Computed values

Formula  Space group  Case  Theory  Remark  (+2/+1) charge transition level above the VBM [eV]  (+2/+1) charge transition level below the CBM [eV]  (+1/0) charge transition level above the VBM [eV]  (+1/0) charge transition level below the CBM [eV]  (0/-2) charge transition level above the VBM [eV]  (0/-2) charge transition level below the CBM [eV]
Zn3Te2Se  Cc  selenium-on-zinc antisite (SeZn), site at 0.03 0.42 0.02, multiplicity 4, Wyckoff letter a  DD-RSH-CAM  further charges may be stable  0.20  2.52  0.55  2.17  1.56  1.17